Computed values

crystal & symmetry & method & remark & mixing energy relative to BaSi4O9 and SrSi4O9 in the P-6c2 structure [meV atom⁻¹] \\
\hline
BaSrSi8O18 & P312 & DFT-HSE06 & doubtful: it includes the strain energy of another functional's geometry & 1.453 \\